{"formula": "F-terminated monoclinic HfO2(001) (7.6 bridging F/nm²)", "case": "surface Hf atom (bonded to 4 O and 2 F, and to Cl of the adsorbate; 1.0 Å below the adsorbate-free surface's top heavy atom; Hf-O 1.93 to 2.24 Å, Hf-F 2.09 to 2.12 Å, Hf-adsorbate Cl 2.97 Å) beside intact adsorbed AlCl3, coverage 0.95 per nm²", "xc": "r2SCAN ΔSCF on r2SCAN+rVV10 geometries", "remark": "its lab check passed, but had no case like this; one of several forms of this termination; the surface is metastable, as it has a lower form; less sure for a transition metal in a compound", "ΔBE(Hf 4f7/2) vs. the substrate peak [eV]": 0.18, "initial-state contribution to the Hf 4f7/2 core-level shift relative to the substrate peak [eV]": -0.07, "final-state component of the Hf 4f7/2 CLS (referenced to the substrate line) [eV]": 0.25}